Computed values

| Crystal | Symmetry | Functional | Elastic Debye temperature [K] |
|---|---|---|---|
| Ca2 Cd1 Si2 Zn1 | C2/m | PET-MAD-S 1.6 (machine-learned potential) | 372.5 |
| TiZn2Si | P4/mmm | DFT-LDA | 510.2 |
| Li2 Mg1 Se4 Si1 | Pmn2_1 | GGA-PBEsol | 228.2 |
| Cd3 Mg1 S2 Te2 | Fmm2 | MACE-MPA-0+D3(BJ) (machine-learned potential) | 179.2 |